DFT results

Crystal & Functional & Remark & Result \\
\hline
CH3CHC(O)CHC* + O* -> CH3CC(O)CHC* + OH* on Ru (0001) & harmonic transition-state theory on RPBE//rev-vdW-DF2 & - & log10(k_f/s⁻¹) at 200 °C, per site at unit coverages -4.5; log10(k_f/s⁻¹) at 300 °C, per site at unit coverages -1.3; log10(k_f/s⁻¹) at 400 °C, per site at unit coverages 0.9; common logarithm of the rate constant of the back reaction in s⁻¹ per site, at 300 °C and unit coverages 3.8 \\
CH3C(CH2)CH2* → CH3C(CH)CH2* + H* on Mo(321) & harmonic transition-state theory on rev-vdW-DF2 & this method missed its lab check on barriers & base-10 logarithm of the forward reaction rate constant in s⁻¹ at 200 °C 5.5; base-10 logarithm of the forward reaction rate constant in s⁻¹ at 300 °C 6.7; base-10 logarithm of the forward reaction rate constant in s⁻¹ at 400 °C 7.6; common logarithm of the rate constant of the back reaction in s⁻¹ per site, at 300 °C and unit coverages 3.3 \\